{"compound": "CuF", "space_group": "I4/mmm", "method": "rVV10", "lowest zone-centre optic mode frequency (negative when imaginary) [cm⁻¹]": 56.80}
{"compound": "ferroelectric NaNO2", "method": "GGA-PBEsol", "lowest zone-centre optic mode frequency (negative when imaginary) [cm⁻¹]": 125.9}
{"compound": "In2Al2PSb2As", "space_group": "C2", "method": "r²SCAN", "lowest zone-centre optic mode frequency (negative when imaginary) [cm⁻¹]": 63.11}
{"compound": "Zr2MoPd", "space_group": "P4/mmm", "method": "MACE-MPA-0 (machine-learned potential)", "lowest zone-centre optic mode frequency (negative when imaginary) [cm⁻¹]": 101.3}
{"compound": "CaCu2Sn", "space_group": "R-3m", "system": "on the lattice of CaPd2Sn", "method": "PET-MAD-S 1.6 (machine-learned potential)", "lowest zone-centre optic mode frequency (negative when imaginary) [cm⁻¹]": 32.30}
{"compound": "Nb2C", "space_group": "P-3m1", "method": "HSE", "lowest zone-centre optic mode frequency (negative when imaginary) [cm⁻¹]": 165.4}
{"compound": "Ag5Pb", "space_group": "R32", "method": "r²SCAN", "lowest zone-centre optic mode frequency (negative when imaginary) [cm⁻¹]": 47.78}
{"compound": "InSn3C3N", "space_group": "Pm", "method": "HSE", "lowest zone-centre optic mode frequency (negative when imaginary) [cm⁻¹]": 98.81}